{"formula": "cubic gallium arsenide", "case": "beryllium-vacancy pair (Be_{Ga}–Va_{Ga}), charge -1, Cs symmetry, local vibrational mode: the 2nd highest of 3", "xc": "PBEsol at r2SCAN's lattice", "remark": "the ground state's spin is unsure", "ω_harm (64-site cell, 1 k-point) [cm-1]": 387}